Computed values

short-circuited Ru(0001)/Hf₀.₅Zr₀.₅O₂(111)/Ru(0001) capacitor with a polar Pca2_1 film, 6 cation planes thick, ordered alloy, hcp Ru strained to fit the film, abrupt single-domain model, polarization counted from cubic fluorite, with Al in place of all the outermost cations and 1/2 O removed for each outermost cation at its top interface, polarized away from the top interface, planes counted from the interface that the polarization points away from by r2SCAN+rVV10 (remark: not checked against measurements) → local density of states at the Fermi energy in cation plane 1 0.0088 per eV per cation, local density of states at the Fermi energy in cation plane 2 0.0027 per eV per cation, local density of states at the Fermi energy in cation plane 3 0.00016 per eV per cation, local density of states at the Fermi energy in cation plane 4 0.00033 per eV per cation, local density of states at the Fermi energy in cation plane 5 0.0061 per eV per cation, local density of states at the Fermi energy in cation plane 6 0.12 per eV per cation